At the r2SCAN level, Ti2GaN MAX phase shows a shear modulus of 121 GPa and a Young's modulus of 294 GPa.
At the r2SCAN+rVV10 level, CdGe2As2 [R-3m] shows a shear modulus of 26 GPa and a Young's modulus of 69 GPa.